First-principles data

RhCoW2 in #1, P1 order with 67% unlike pairs; DFT (r2SCAN); density of states within about 0.4 eV of the Fermi level 0.785 states/eV per atom
La3Pt3Bi4 in I-43d; LAK; density of states within about 0.4 eV of the Fermi level 0.772 states/eV per atom
Sn5Zn2Hf4 in #10; hybrid DFT (HSE06); density of states within about 0.4 eV of the Fermi level 0.459 states/eV per atom
Cd2Co2AuRhTa2 in #115, +3% biaxial strain in the (110) plane, other dimensions held; BEEF-vdW; density of states within about 0.4 eV of the Fermi level 0.653 states/eV per atom; spin polarisation near the Fermi level -1.15 %; largest spin moment on one atom 1.214 μB
Co2TiZr2Si3 in #36, +1% biaxial strain in the (001) plane; DFT (r2SCAN); density of states within about 0.4 eV of the Fermi level 0.740 states/eV per atom; energy relative to the unstrained cell 3.244 meV/atom; mean in-plane stress, positive in tension 3.475 GPa
PtY2 in #62, +2% biaxial strain in the (100) plane; OFR2; density of states within about 0.4 eV of the Fermi level 0.945 states/eV per atom
Ag3Mn in #123; AM05; density of states within about 0.4 eV of the Fermi level 0.580 states/eV per atom; largest spin moment on one atom 4.186 μB
Lu2AsTe in #187; DFT (PBEsol); density of states within about 0.4 eV of the Fermi level 0.391 states/eV per atom; highest zone-centre vibration of the computed cell 196.4 cm⁻¹; energy relative to the P63/mmc order 109.9 meV/atom
Cr6V7 in #166, +3% biaxial strain in the (0001) plane; DFT (PBEsol) (remark: doubtful: the average over energy may be far from the value at the Fermi level itself, and can even change the other way); density of states within about 0.4 eV of the Fermi level 1.046 states/eV per atom
Pd4Pt3Fe4Mn in #47; hybrid DFT (HSE06) (remark: not the ground state); density of states within about 0.4 eV of the Fermi level 0.341 states/eV per atom; spin polarisation near the Fermi level -36.07 %; largest spin moment on one atom 4.362 μB
Sn3CuAgAu7 in #44, -1.2% uniaxial strain along [010]; HISS; density of states within about 0.4 eV of the Fermi level 0.264 states/eV per atom
ScInSe2 in #12; SCAN+rVV10; density of states within about 0.4 eV of the Fermi level 0.075 states/eV per atom
Ir3SiO8 in Immm, on the lattice of Ir3RuO8; TM; density of states within about 0.4 eV of the Fermi level 0.437 states/eV per atom
ZnCo3Mn5Nb3 in #156, +0.75% uniaxial strain along [0001]; OFR2; density of states within about 0.4 eV of the Fermi level 1.073 states/eV per atom; spin polarisation near the Fermi level -5.61 %; largest spin moment on one atom 1.378 μB
Pt3VSe6Te2 in #156; SOGGA; density of states within about 0.4 eV of the Fermi level 0.476 states/eV per atom; spin polarisation near the Fermi level 44.84 %; largest spin moment on one atom 1.688 μB
PtCu3RuTa in #9; DFT (r2SCAN); density of states within about 0.4 eV of the Fermi level 0.690 states/eV per atom; energy relative to the R3m order -10.86 meV/atom